DFT-PBE gives the ordered NbAs0.5P0.5 (0 1 0) surface [Cm] (6.8-Å-thick slab) a calculated band-gap energy of 0.00 eV.